Computed values

## Sc₃InO₆ [Ia-3]
hybrid DFT (HSE06) results
formation energy: -3.19 eV per atom

## (501) ordered Sn₀.₂Ge₀.₈ surface [I4₁/a]
r2SCAN+rVV10 results
work function: 4.49 eV

## α-gadolinium sesquisulfide
hybrid DFT (HSE06) results
density: 6.15 g/cm³
lab value: density 6.19 g/cm³ (orthorhombic)

## SrPbTe₂ [I4₁/amd], gap: HSE06, wavelength: 589, thickness: 500
r2SCAN+rVV10 results
calculated Kane energy of the transition across the least direct gap: 3.81 eV

## NaZrAl₄Si [P4/nmm], spin polarization neglected
r2SCAN+rVV10 results
density: 3.20 g/cm³
cohesive energy: 4.10 eV/atom
states at Fermi level: 0.296 per eV per atom

## Hf₇WC₈ [Fm-3m]
DFT (r2SCAN) results
volume: 12.1 Å³ per atom

## AgCuWS₄ [I222]
DFT (r2SCAN) results
density: 4.81 g/cm³
energy above competing phases: 29 meV/atom
cohesive energy: 4.27 eV/atom

## (14-50) In₇AsP₆ surface [R3]
r2SCAN+rVV10 results
surface energy: 0.82 J/m²

## TlAg₆Sc₅(SeO₄)₁₂ [C2/m]
DFT (r2SCAN) results
net magnetic moment: 0.00 μB per atom

## BiGaHf₂Ti₄O₁₆ [P2]
r2SCAN+rVV10 results
formation energy: -3.00 eV per atom

## (102) ZrCuSiAs-type LaZnAsO surface
DFT (r2SCAN) results
surface energy: 0.67 J/m²

## AlTiTaO₆ [P4₂nm]
hybrid DFT (HSE06) results
calculated band gap: 3.67 eV

## KSc₄As₃Te₂ [R-3m]
DFT (r2SCAN) results
net magnetic moment: 0.00 μB per atom

## ThSn₂O₄ [I4/mmm]
hybrid DFT (HSE06) results
calculated least direct gap: 2.26 eV

## vanadium monoxide [Pmmn]
DFT (r2SCAN) results
net magnetic moment: 0.00 μB per atom

## La₃YTi₂O₁₀ [Pm]
DFT (r2SCAN) results
bulk modulus: 121 GPa